Crystal  Space group  Theory  Result
Cr2Se3  P-1, no. 2  r2SCAN meta-GGA  shortest Cr–Se bond length 2.43 Å
Ti3Pt2Ga4  C2/m  r2SCAN meta-GGA  V/N 15.6 A^3/atom
Li3PuBr8  C2/m, no. 12  r²SCAN+rVV10  magnetization 0.11 T; spin polarization ratio at the Fermi level 100 %
Cs3LiFeO4  Cc, no. 9  r²SCAN+U shifted to the HSE06 gap  static index of refraction (electronic only) 1.86; optical permittivity ε_opt 3.46; n(589 nm) 1.95; static electronic birefringence 0.107; Δn(589 nm) 0.162; threshold energy for direct absorption of 1 per micrometer 2.69 eV
CsRb2GaAs2  Ibam  r²SCAN+rVV10  Vzz(Cs) -17.7 ×10²¹ V/m²; η of the EFG at Cs 0.32; magnitude of e²qQ/h at the Cs site 1.47 MHz; max. NQR freq. (Cs) 0.311 MHz; Vzz(Rb) -7.44 ×10²¹ V/m²; η of the EFG at Rb 0.54
La4NiIn12  Im-3m, no. 229  r2SCAN meta-GGA  bulk elastic modulus 61 GPa
Ba2CuAgSb2  P-6m2, no. 187  r²SCAN+rVV10 shifted to the HSE06 gap  static index of refraction (electronic only) 3.48; optical permittivity ε_opt 12.1; n(589 nm) 4.63; static electronic birefringence 0.648; Δn(589 nm) 0.523; threshold energy for direct absorption of 1 per micrometer 1.17 eV
Sc2FeCu  P4/mmm, no. 123  r2SCAN meta-GGA  Re(ε) at 633 nm -1.7; Im(ε) at 633 nm 11
Sc4AgIn  C2/m, no. 12  r2SCAN meta-GGA  magnetization 0.32 T; spin polarization ratio at the Fermi level -7 %
Mg16Zn12Sn  Cm, no. 8  r2SCAN meta-GGA  electronic DOS at the Fermi energy 0.32 per eV per atom
CaLaMg4Pt2  Amm2, no. 38  r2SCAN meta-GGA  mean Bader atomic volume of calcium 15.5 Å3; mean Bader atomic volume of lanthanum 26.4 Å3; mean Bader atomic volume of magnesium 12.6 Å3; mean Bader atomic volume of platinum 46.1 Å3
KBiO2  C2/c, no. 15  r2SCAN meta-GGA  elastic constant C46 1.8 GPa
CrZrTi2S6  R3  r2SCAN meta-GGA  Pugh's ratio B/G 1.82; longitudinal speed of sound 6.38 km/s; S-wave velocity VS 3.59 km/s; mean acoustic wave velocity 4.00 km/s; θ_Debye 447 K; minimum lattice contribution to the thermal conductivity 1.1 W/(m K)
K5SbO5  C2, no. 5  r2SCAN meta-GGA  mean Bader atomic volume of potassium 20.5 Å3; mean Bader atomic volume of antimony 11.8 Å3; mean Bader atomic volume of oxygen 17.9 Å3
Ca2Ni2Au  Immm  r2SCAN meta-GGA  formation energy per atom -0.34 eV atom⁻¹
SrIn2I4  C2/m  r²SCAN+rVV10  electron density-of-states effective mass 0.63 m_0; effective density of states for electrons at room temperature 1.3e+19 per cm³; energy separation to the next conduction band 0.09 eV; mh 1.2 m_0; hole DOS mass mdh 1.2 m_0; VB effective density of states at room temperature 3.2e+19 per cm³